## Hf3TiC4 [Pm-3m]
optB88-vdW results
remark: doubtful: it includes the strain energy of another functional's geometry
enthalpy of mixing ΔH_mix from the Fm-3m end members TiC and HfC: 41.29 meV per atom